Calculated properties

Fe7Ge4 (Cmcm); PBEsol+DMFT at 600 K with a fixed double counting, paramagnetic; paramagnetic DMFT band gap: 0.0 eV; largest instantaneous local magnetic moment along one axis from DMFT: 2.64 μB; largest dynamically screened local magnetic moment along a single axis in the paramagnetic phase (DMFT): 2.39 μB